Simulation summary

(111) face of bare copper, ordered monolayer of the alcohol C12H26O (R-OH → RO* + ½ H2, R = dodecyl)
functional: rev-vdW-DF2
remark: this kind of calculation missed its lab check
molecular areal density of lowest energy per molecule (candidates 3.64, 4.55 and 5.21): 3.64 molecules/nm²

unmodified HfO₂(1̄11) in the monoclinic phase, ordered monolayer of the amine C8H19N (R-NH2 → RNH2*, R = octyl)
functional: r2SCAN+rVV10 on rev-vdW-DF2 geometries
remark: this kind of calculation missed its lab check
coverage Γ with the lowest energy per adsorbed molecule (2.29 or 4.58): 2.29 molecules/nm²

bare Cu2O(111), ordered monolayer of the amine C4H11N (R-NH2 → RNH2*, R = butyl)
functional: optB88-vdW on rev-vdW-DF2 geometries
remark: this kind of calculation missed its lab check; a non-stoichiometric surface may be more stable; at one density or more, not every molecule is bonded to the surface; at one density or more, includes a rearrangement of the surface
coverage Γ with the lowest energy per adsorbed molecule (3.23 or 4.84): 3.23 molecules/nm²

bare Ru(0001), ordered monolayer of the phosphonic acid C2H7O3P (R-PO(OH)2 → RPO3H* + ½ H2, R = ethyl)
functional: optB88-vdW on rev-vdW-DF2 geometries
remark: this kind of calculation missed its lab check
molecular areal density of lowest energy per molecule (candidates 3.17, 3.97 and 4.54): 4.54 molecules/nm²